Computed values

Cu<sub>2</sub>InAlSe<sub>4</sub> (I-4) / HSE / lattice thermal conductivity along a at 300 K by the Boltzmann equation in HSE06 4.79 W/(m K) / lattice thermal conductivity along b at 300 K by the Boltzmann equation in HSE06 4.79 W/(m K) / lattice thermal conductivity along c at 300 K by the Boltzmann equation in HSE06 5.11 W/(m K) / free path beyond which half of the heat is carried at 300 K by the Boltzmann equation in HSE06 155.3 nm / mean lattice thermal conductivity with one isotope of each element at 300 K by the Boltzmann equation in HSE06 4.92 W/(m K) / share of the heat-carrying phonons' scattering that is by four-phonon collisions at 300 K by the Boltzmann equation in HSE06 16.7 %